First-principles data

- rupture of the silicon-silicon bond in SiH(OSiH3)(SiH3)-SiH3 (a molecular model of native oxide on Si) on attack by the NH2O⁻ ion in water, 3 additional explicit H₂O, etchant at 1 mol L⁻¹, associative reaction path: ωB97M-V/SMD//B3LYP-D4 (remark: this method missed its lab check; the change with temperature is unreliable) Gibbs free energy barrier at 80 °C (largest rise from the reactants or any preceding minimum) 56.0 kJ/mol, log10 k (Eyring, per bond, k in s⁻¹, 80 °C, 1 M etchant) 4.6